DFT results

When an N atom (in C10H24MoN3; bonded to C and Mo, and to 2 Mo of the surface; one of 2 alike) of reacted Mo(NtBu)2(NMe2)2 (split into C10H24MoN3 (on Mo) and C2H6N (on Mo)) on pristine molybdenum (110) substrate (0.65 nm⁻² coverage) is calculated with PBEsol ΔSCF on r2SCAN+rVV10 geometries (remark: not checked against measurements; other products may be lower), the core-level N 1s binding-energy shift (relative to N bonded to C and Mo in gaseous Mo(NtBu)2(NMe2)2, after adding the adsorbate-free surface's work function) is 0.30 eV.
When polar orthorhombic (Pca21) ZrO2 with Ca on 3.12% of the cation sites and compensating vacancies on 1.56% of the O sites (clamped to the polar phase's (001) plane at -1% biaxial strain, in its own lowest orientation, one quasi-random Zr31CaO63 cell) is calculated with GGA-PBEsol (remark: not checked against measurements), the relative energy with respect to the ferroelectric Pca2_1 film is 0.0 meV per formula unit.
We ran r²SCAN on Ce on Zr's site in ZrO2 (Pca21) and found that its unpaired-electron count n_unp at a net charge of +2 is 0.0, its unpaired-electron count n_unp at a net charge of 0 is 0.0, its unpaired-electron count n_unp at a net charge of -1 is 1 and its m_loc(Ce), q = -1, PAW-sphere projection is 0.89 Bohr magnetons.
When the dissociation of Al(CH3CH(CH2)CH3)(CH3)* into Al(CH3)* and CH3CH(CH2)CH3* on Al-terminated Al3Ta(110) is calculated with rev-vdW-DF2 (remark: this method missed its lab check; no saddle was found on the path; the top lies below the separated reactants or products), the barrier along the proposed path, relative to the adsorbed reactant is 0.09 eV.
When the reaction Pt(MeCp)Me3 → C9H15Pt* + H* (dissociative adsorption) on Ru(0001)-(2×2)-O surface (0.25 ML, hcp sites) (surface cell area 1.01 nm²) is calculated with r2SCAN+rVV10 (remark: this method missed its lab check on barriers), the surface reaction barrier from the adsorbed reactant, E_act is 0.92 eV, the transition-state energy relative to the separated reactants is -0.35 eV, the reverse barrier is 0.18 eV and the overall energy barrier (largest rise from any state to a later one) is 0.92 eV.
When Pt(MeCp)Me3 adsorbed on a free monolayer of MoS2 (adsorbed as the whole molecule, 0.72 per square nanometre) is calculated with RPBE-D3//r2SCAN+rVV10 (remark: not checked against measurements), the adsorbate binding energy Eb (more negative = stronger binding) is -0.66 eV.
When Nb substituting for Al at the (112) antiphase boundary in cubic NiAl (nickel monoaluminide) (Pm-3m, #221) (one half-crystal displaced by 1/2[11-1] relative to the other) is calculated with r²SCAN, the QTAIM charge of Nb in the site adjacent to the fault plane is 0.78 e, the shortest interatomic distance from Nb at the site adjacent to the fault plane (closest site) is 2.478 Å, the Q_Bader(Nb), far from the fault is 1.11 e, the shortest bond length of Nb in the bulk-like region away from the fault is 2.504 Å and the relaxation volume Ω_rel in the bulk-like region distant from the fault is 7.1 Å3.
When wurtzite Al0.75Sc0.25N with Be on 2.08% of the cation sites and O on 2.08% of the anion sites (zero pressure, one Al35Sc12BeN47O SQS) is calculated with r2SCAN+rVV10, the average effective coordination number of Al is 4.0, the mean bond length at Al sites is 1.899 Å, the average effective coordination number of Sc is 4.0, the mean bond length at Sc sites is 2.071 Å, the average effective coordination number of Be is 3.0 and the mean bond length at Be sites is 1.703 Å.
We ran HSE06 on r2SCAN geometries on an O atom (neighbours Zn at 1.93 Å (which has 4 O), Ga at 1.94 Å (3 O), In at 2.23 Å (5 O), In at 2.27 Å (6 O); 3.09 Å from the defect) at an O vacancy holding one H (charge 0; as H on metal; the missing O was bonded to 2 Ga and 1 Zn; nearest metals Ga at 1.8 Å, Ga at 2.0 Å, Zn at 2.3 Å, In at 3.4 Å and In at 3.9 Å) in low-density a-InGaZnO4 model with ρ = 5.24 g·cm⁻³ (remark: not checked against measurements; a learned potential made the glass; it may ionize in a larger cell; this form is never the stable one in HSE06) and found that its ¹⁷O a_iso is -47.6 MHz, its smallest-magnitude principal value of the ¹⁷O hyperfine tensor is -40.7 MHz, its principal ¹⁷O hyperfine coupling constant of intermediate magnitude is -40.8 MHz and its principal ¹⁷O hyperfine coupling constant of largest magnitude is -61.2 MHz.
We ran r²SCAN on an O atom (bonded to 2 In and 1 Zn; 3.71 Å from the defect) at an O vacancy holding one H (charge -1; as H on metal; the missing O was bonded to 3 In and 1 Zn; nearest metals Zn at 1.8 Å, In at 2.2 Å, In at 2.7 Å, In at 2.8 Å and In at 3.4 Å) in amorphous mixed oxide of indium, gallium and zinc in the atomic proportions 2:1:1 (remark: such values missed their lab check; a learned potential made the glass; it may ionize in a larger cell; metals trap two of the electrons, and in HSE06 such forms are almost never as stable as charge +1) and found that its ¹⁷O quadrupole coupling constant (C_Q) is -2.08 MHz and its asymmetry parameter of the nuclear quadrupole interaction is 0.20.
When the Si–N bond-breaking reaction between NH3 and Si(NHSiH3)2F-NHSiH3 (silicon nitride in the cluster approximation) under aqueous conditions (microsolvated by 3 extra waters, 1 mol/L etchant, associative route) is calculated with r2SCAN-D4/SMD//B3LYP-D4 (remark: this method missed its lab check; the change with temperature is unreliable; ωB97M-V's Si-N barriers are far below those from measured etch rates), the common logarithm of the transition-state theory (TST) rate per bond per second in 1 molar etchant at 80 °C is -0.1.
We ran LC-ωPBE-D3(BJ)/SMD//B3LYP-D4 on the aqueous cleavage of the Si-O bond of Si(CH2NH2)(OH)2-OSiH3 (a cluster model of a low-k film or a silane's monolayer) by water (associative route in pure H₂O, 3 explicit waters in addition to the reactants) (remark: this method missed its lab check; the change with temperature is unreliable) and found that its base-10 logarithm of the per-bond Eyring rate (s⁻¹) in neat water at 80 °C is 4.7 and its base-10 logarithm of the per-bond Eyring rate (s⁻¹) in neat water at 160 °C is 6.1.
When a neutral Rh atom interacting with a neutral W atom in vacuum (lowest-energy spin-unrestricted solution found) is calculated with scalar-relativistic r2SCAN, the mean-square total spin ⟨S²⟩ at a distance of 0.4 Å is 3.76, the mean-square total spin ⟨S²⟩ at a distance of 0.45 Å is 8.76, the mean-square total spin ⟨S²⟩ at a distance of 0.5 Å is 8.75, the mean-square total spin ⟨S²⟩ at a distance of 0.6 Å is 8.75, the mean-square total spin ⟨S²⟩ at a distance of 0.7 Å is 8.75 and the mean-square total spin ⟨S²⟩ at a distance of 0.8 Å is 4.16.
We ran PBE0-D3(BJ)//ωB97X-D3(BJ) on the formation of the MgH⁺/NH2⁻ ion pair in electron collisions with free MgH(NH2) molecules (remark: not checked against measurements) and found that its thermochemical onset at 0 K is 9.94 eV.
When orthorhombic Lu2Ir3Si5 (Ibam, #72) (DFT-r2SCAN optimised structure, c0 < a0 < b0) is calculated with GGA-PBEsol, the specific Sharvin conductance, (001) plane is 0.302 ×10¹⁵ S/m², the specific Sharvin conductance, (100) plane is 0.226 ×10¹⁵ S/m², the specific Sharvin conductance, (010) plane is 0.245 ×10¹⁵ S/m², the specific Sharvin conductance, (110) plane is 0.249 ×10¹⁵ S/m², the specific Sharvin conductance, (101) plane is 0.291 ×10¹⁵ S/m² and the specific Sharvin conductance, (011) plane is 0.287 ×10¹⁵ S/m².
When Ta substituting for Ru at the Σ3 (112)[1-10] symmetric tilt grain boundary in CsCl-type RuAl (with 1.15 solute atoms per square nanometre) is calculated with LAK + Landauer transport (remark: the same calculation in r2SCAN missed its lab check on pure metals' clean boundaries; may not be converged), the solute-induced increase in specific grain boundary resistance is 0.226 fΩ m², the areal resistance is 0.923 fΩ m², the mean probability of electron backscattering at the interface is 55.7 % and the G/A (Landauer) is 0.6038 ×10¹⁵ S/m².
When an In atom (bonded to 5 O at 2.13 to 2.33 Å; 0.9 Å into the amorphous InGaZnO4 from the interface) in a stack of HfO2 on InGaZnO4 (both amorphous) is calculated with HSE06 (remark: one small model of the interface), the IAO-derived net atomic charge q(In) in the ground state is 1.17 e.
When the reaction pyrrole → C4H4N* + H* (by C-H scission, with the H going to the surface's N) on pristine TiN(100) (1.16 nm² surface unit cell) is calculated with r2SCAN+rVV10 (remark: its electronic state is in doubt), the H–N separation at the saddle point for the bond that forms is 1.26 Å, the dTS(C–H) of the bond cleaved in the reaction is 1.48 Å and the lower bound on the magnitude of the imaginary vibrational frequency at the transition state is 1155 1/cm.
When tetragonal Sc2BC2 (I4/mmm, #139) (after r2SCAN structural relaxation) is calculated with LAK, the specific Sharvin conductance, (001) plane is 0.588 ×10¹⁵ S/m², the specific Sharvin conductance, (100) plane is 0.366 ×10¹⁵ S/m², the specific Sharvin conductance, (110) plane is 0.389 ×10¹⁵ S/m², the specific Sharvin conductance, (101) plane is 0.410 ×10¹⁵ S/m² and the specific Sharvin conductance, (111) plane is 0.417 ×10¹⁵ S/m².
When a defect pair of a substitutional C impurity at the Si site and a substitutional C impurity at the O site in quartz (silicon dioxide) (P3221, #154) (charge +1, spin 1/2, about C1 symmetry, nucleus: Si with 4 O at 1.59 to 1.70 Å, 4.01 Å from the atom with the most spin) is calculated with r2SCAN on HSE06 geometries (remark: the isotropic part lacks core polarization), the isotropic HFCC of ²⁹Si is -5.98 MHz and the ²⁹Si anisotropic hyperfine parameter b (with A∥ = a + 2b) is -0.85 MHz.
When the gas-phase dissociative electron attachment e⁻ + Zr(iPr)Cl3 → Zr(iPr)Cl2⁻ (rearranged) + Cl is calculated with B2GP-PLYP-D3(BJ)//ωB97X-D3(BJ) (remark: not checked against measurements; a ground state's spin is unsure), the thermochemical onset at 0 K is 4.29 eV.
When a substitutional Ir impurity at the Al site in sapphire (aluminum oxide) (total spin moment of 2 μB in the -2 charge state and 1 μB in the -3 charge state) is calculated with HSE06 (remark: one charge is never the lowest (negative U); the spin is unsure; one vibration describes it poorly; from an extrapolated curve; such values missed their lab check), the Huang–Rhys S of the final charge state -3 after a vertical transition at the geometry of charge state -2 is 96.
When the gas-phase dissociation NiF(OH) → NiF + OH is calculated with CCSD(T)//ωB97X-D3(BJ) (remark: not checked against measurements), the BDE(0 K) is 4.23 eV.
When a free-standing (001) slab of polar orthorhombic (Pca21) Hf0.5Zr0.5O2 with 2 cation layers (polar axis along c, alternating Hf and Zr planes, 2 H2O adsorbed per 26 Å² surface cell on each side) is calculated with LDA on r2SCAN+rVV10 geometries (remark: not checked against measurements), the ΔE_bulk of the parent phase relative to the m-phase (P21/c) is 43.9 meV per cation.